a-In-Ga-O (cation ratio In:Ga = 1:2), Ga atom (bonded to 4 O; 3.59 Å from the defect) at an O vacancy (charge 0; the missing O was bonded to 2 In and 1 Ga; nearest metals Ga at 1.6 Å, In at 1.7 Å, In at 2.7 Å, In at 2.9 Å and Ga at 3.4 Å); r2SCAN meta-GGA (remark: not checked against measurements; a learned potential made the glass; with the core hole its sign may differ); initial-state chemical shift of the Ga 1s binding energy from its mean in the defect-free film: 0.07 eV; initial-state Ga 1s core-level binding energy shift relative to the same atom in the defect-free structure: -0.04 eV
a-Ga-Zn-O (cation ratio Ga:Zn = 2:1), Ga atom (bonded to 4 O; 3.57 Å from the defect) at an O vacancy holding two H (charge +2; as one H on metal and a hydroxyl; the missing O was bonded to 2 Ga and 1 Zn; nearest metals Ga at 1.7 Å, Zn at 2.0 Å, Ga at 2.5 Å, Zn at 2.9 Å and Ga at 3.1 Å); r2SCAN meta-GGA (remark: not checked against measurements; a learned potential made the glass; includes a lasting rearrangement of the glass; without the cell's charged background, about 0.2 eV higher per unit of positive charge; with the core hole its sign may differ); initial-state chemical shift of the Ga 1s binding energy from its mean in the defect-free film: 0.24 eV; initial-state Ga 1s core-level binding energy shift relative to the same atom in the defect-free structure: 0.03 eV
a-Ga-Zn-O (cation ratio Ga:Zn = 1:1), Ga atom (bonded to 4 O; 2.55 Å from the defect) at an O vacancy (charge +2; the missing O was bonded to 2 Ga and 1 Zn; nearest metals Ga at 1.8 Å, Zn at 2.5 Å, Ga at 2.6 Å, Ga at 2.7 Å and Ga at 3.4 Å); r2SCAN meta-GGA (remark: not checked against measurements; a learned potential made the glass; includes a lasting rearrangement of the glass; without the cell's charged background, about 0.2 eV higher per unit of positive charge; with the core hole its sign may differ); initial-state chemical shift of the Ga 1s binding energy from its mean in the defect-free film: 0.22 eV; initial-state Ga 1s core-level binding energy shift relative to the same atom in the defect-free structure: 0.13 eV
amorphous In-Ga-Zn-O (In:Ga:Zn = 1:4:1), Ga atom (bonded to 6 O; 3.46 Å from the defect) at interstitial H (charge -1; as a hydroxyl; nearest metals Ga at 2.4 Å, Ga at 2.5 Å, Ga at 2.6 Å, Ga at 3.0 Å and In at 3.1 Å); r2SCAN meta-GGA (remark: not checked against measurements; a learned potential made the glass; metals trap two of the electrons, and in HSE06 such forms are almost never as stable as charge +1; without the cell's charged background, about 0.2 eV higher per unit of positive charge; with the core hole its sign may differ); initial-state chemical shift of the Ga 1s binding energy from its mean in the defect-free film: -0.10 eV; initial-state Ga 1s core-level binding energy shift relative to the same atom in the defect-free structure: -0.05 eV
a-Ga-Zn-O (cation ratio Ga:Zn = 5:1), Ga atom (neighbours O at 1.92, 1.98, 2.00, 2.01 and 2.06 Å; H at 1.64 Å; nearest metal Ga at 2.74 Å; 1.64 Å from the defect) at interstitial H (charge -1; as H on metal; nearest metals Ga at 1.6 Å, Ga at 1.7 Å, Ga at 2.8 Å, Ga at 3.0 Å and Ga at 3.1 Å); r2SCAN meta-GGA (remark: not checked against measurements; a learned potential made the glass; usually not the lowest form at this charge; without the cell's charged background, about 0.2 eV higher per unit of positive charge; with the core hole its sign may differ); initial-state chemical shift of the Ga 1s binding energy from its mean in the defect-free film: -0.38 eV; initial-state Ga 1s core-level binding energy shift relative to the same atom in the defect-free structure: -0.46 eV
amorphous In-Ga-Zn oxide (In:Ga:Zn = 3:2:1), Ga atom (bonded to 4 O; 3.48 Å from the defect) at an O vacancy (charge 0; the missing O was bonded to 1 In, 1 Ga and 1 Zn; nearest metals Zn at 1.5 Å, Ga at 1.7 Å, In at 2.5 Å, In at 3.1 Å and Ga at 3.4 Å); r2SCAN meta-GGA (remark: not checked against measurements; a learned potential made the glass; with the core hole its sign may differ); initial-state chemical shift of the Ga 1s binding energy from its mean in the defect-free film: 0.27 eV; initial-state Ga 1s core-level binding energy shift relative to the same atom in the defect-free structure: 0.00 eV
amorphous In-Ga-Zn-O (In:Ga:Zn = 1:2:1), Ga atom (neighbours O at 1.79, 1.80, 1.88 and 1.90 Å; nearest metal Ga at 3.12 Å; 2.42 Å from the defect) at interstitial H (charge +1; as a hydroxyl; nearest metals Ga at 2.4 Å, Ga at 2.5 Å, Zn at 2.9 Å, In at 3.1 Å and Ga at 3.2 Å); r2SCAN meta-GGA (remark: not checked against measurements; a learned potential made the glass; without the cell's charged background, about 0.2 eV higher per unit of positive charge; with the core hole its sign may differ); initial-state chemical shift of the Ga 1s binding energy from its mean in the defect-free film: 0.27 eV; initial-state Ga 1s core-level binding energy shift relative to the same atom in the defect-free structure: 0.39 eV
a-In-Ga-O (cation ratio In:Ga = 1:5), Ga atom (bonded to 4 O; 3.14 Å from the defect) at an O vacancy (charge +2; the missing O was bonded to 4 Ga; nearest metals Ga at 2.2 Å, Ga at 2.3 Å, Ga at 3.1 Å, Ga at 3.1 Å and Ga at 3.1 Å); r2SCAN meta-GGA (remark: not checked against measurements; a learned potential made the glass; includes a lasting rearrangement of the glass; without the cell's charged background, about 0.2 eV higher per unit of positive charge; with the core hole its sign may differ); initial-state chemical shift of the Ga 1s binding energy from its mean in the defect-free film: -0.04 eV; initial-state Ga 1s core-level binding energy shift relative to the same atom in the defect-free structure: -0.47 eV
amorphous In-Ga oxide (In:Ga = 1:1), Ga atom (bonded to 5 O; 3.98 Å from the defect) at an O vacancy holding one H (charge -1; as H on metal; the missing O was bonded to 2 In and 2 Ga; nearest metals Ga at 1.9 Å, In at 2.1 Å, In at 2.2 Å, Ga at 2.3 Å and Ga at 3.6 Å); r2SCAN meta-GGA (remark: not checked against measurements; a learned potential made the glass; metals trap two of the electrons, and in HSE06 such forms are almost never as stable as charge +1; without the cell's charged background, about 0.2 eV higher per unit of positive charge; with the core hole its sign may differ); initial-state chemical shift of the Ga 1s binding energy from its mean in the defect-free film: 0.15 eV; initial-state Ga 1s core-level binding energy shift relative to the same atom in the defect-free structure: -0.11 eV
amorphous In-Ga-Zn-O (In:Ga:Zn = 2:3:1), Ga atom (bonded to 4 O; 2.41 Å from the defect) at an O vacancy with one H 3.0 Å away (charge -1; as H on metal; the missing O was bonded to 2 Ga and 1 Zn; the metals nearest to the vacant site are Zn at 1.8 Å, In at 2.0 Å, In at 2.5 Å, Ga at 3.3 Å and Ga at 3.5 Å); r2SCAN meta-GGA (remark: not checked against measurements; a learned potential made the glass; metals trap two of the electrons, and in HSE06 such forms are almost never as stable as charge +1; includes a lasting rearrangement of the glass; without the cell's charged background, about 0.2 eV higher per unit of positive charge; with the core hole its sign may differ); initial-state chemical shift of the Ga 1s binding energy from its mean in the defect-free film: 0.16 eV; initial-state Ga 1s core-level binding energy shift relative to the same atom in the defect-free structure: 0.12 eV